Calculated properties

[B3LYP-D4/C-PCM with 12 explicit outer waters] [NbO(OH)3(H2O)2] in water, six-coordinate octahedral, total spin 0: mean bond length from Nb to oxo = 1.760 Å, mean bond length from Nb to hydroxide = 1.970 Å, mean bond length from Nb to water = 2.338 Å, mean number of hydrogen bonds donated to the outer waters = 7, mean number of hydrogen bonds accepted from the outer waters = 5.5